Calculated properties

crystal & space group & system & functional & remark & max. stable charge state q [e] & lowest thermodynamically stable charge state [e] \\
\hline
wurtzite CdSe & P63mc & interstitial B & HSE06 & a lower state may be missing; this method missed its lab check & 3 & 0.00 \\